Computed values

tetragonal Hg₄CdSe₄S (I4̄m2) by r2SCAN+rVV10 => magnetic moment 0.00 μB/atom
monoclinic Dy₂Rh₃Si₅ (C2/c) by r2SCAN (remark: 4f moments left out) => magnetic moment 0.00 μB/atom
Fe3B2 (P4/mbm) by r2SCAN => magnetic moment 1.44 μB/atom
orthorhombic Mg₂Pd₅Te (Pbam) by r2SCAN => magnetic moment 0.00 μB/atom
rhombohedral LaAg₃S₃ (R3̄) by r2SCAN => magnetic moment 0.00 μB/atom
hexagonal Sc₁₀Ge₃Te₃ (P6̄2m) by r2SCAN => magnetic moment 0.20 μB/atom
Dy2Nb3Si4 (P21/c) by r2SCAN (remark: 4f moments left out) => magnetic moment 0.00 μB/atom
orthorhombic Lu₂NiIn₂Sn₄ (Cmmm) by PBEsol => magnetic moment 0.00 μB/atom
trigonal BiGeTe₃ (P3̄1m) by vdW-DF-cx => magnetic moment 0.00 μB/atom
tetragonal Cs₂In₇Sb (P4mm) by r2SCAN+rVV10 => magnetic moment 0.00 μB/atom
A7 P (R-3m) by vdW-DF3-opt2 => magnetic moment 0.00 μB/atom
wolframite-type MgMoO₄ (P2/c) by r2SCAN => magnetic moment 0.00 μB/atom
hexagonal CeBr₂ (P6₃/mmc) by r2SCAN+rVV10 (remark: the magnetic order is undecided) => magnetic moment 0.67 μB/atom
rhombohedral YCu₃Te₃ (R3̄) by r2SCAN+rVV10 => magnetic moment 0.00 μB/atom
orthorhombic BaAu (Pnma) by r2SCAN => magnetic moment 0.00 μB/atom
tetragonal YAg₂ (I4/mmm) by r2SCAN => magnetic moment 0.00 μB/atom
cubic IrAsSe (P2₁3) by r2SCAN => magnetic moment 0.00 μB/atom
rhombohedral LiMnI₃ (R3̄) by r2SCAN+rVV10 => magnetic moment 0.00 μB/atom
YSbSe3 (P21/m) by r2SCAN+rVV10 => magnetic moment 0.00 μB/atom
orthorhombic In₅Ge (Cmmm) by r2SCAN => magnetic moment 0.00 μB/atom
tetragonal Zr₄GaP (P4/mcc) by r2SCAN+rVV10 => magnetic moment 0.00 μB/atom
triclinic YAg₈Ga₇Te₈S₈ (P1) by HSEsol => magnetic moment 0.00 μB/atom
orthorhombic ZrPdAl₂ (Cmcm) by r2SCAN => magnetic moment 0.00 μB/atom
Cs2(NO2)(NO3) (Ima2) by r2SCAN+rVV10 => magnetic moment 0.00 μB/atom
Cu20O8(AsO4)7(SeO4) (P1) by r2SCAN+U (remark: the magnetic order is undecided) => magnetic moment 0.13 μB/atom
orthorhombic InGa₂AlO₆ (Pna2₁) by r2SCAN => magnetic moment 0.00 μB/atom
Co3ZnN (Pm-3m) by r2SCAN => magnetic moment 0.71 μB/atom
BaSrTi2O6 (P4/mmm) by r2SCANh => magnetic moment 0.00 μB/atom
tetragonal Sr₄ZnO₅ (I4) by r2SCAN => magnetic moment 0.00 μB/atom
Ba3La8BiF32 (P1) by PBE0 (remark: the magnetic order is undecided) => magnetic moment 0.02 μB/atom
monoclinic Ag₈BiGa₇O₁₆ (C2/m) by r2SCANh => magnetic moment 0.00 μB/atom
orthorhombic Ca₂₃PdHf₄O₃₂ (Cmmm) by r2SCAN => magnetic moment 0.00 μB/atom